Calculated properties

Q: What does r2SCAN meta-GGA give for a Zn atom (bonded to 4 O; 4.00 Å from the defect) at an O vacancy (charge +2; the missing O was bonded to 1 In, 1 Ga and 2 Zn; nearest metals Zn at 1.9 Å, Ga at 2.1 Å, Zn at 2.5 Å, In at 3.0 Å and Ga at 3.1 Å) in amorphous InGaZnO4 (remark: such values missed their lab check; a learned potential made the glass)?
A: The ⁶⁷Zn quadrupolar coupling constant C_Q is 13.3 MHz and the asymmetry η_Q of the quadrupole coupling tensor is 0.88.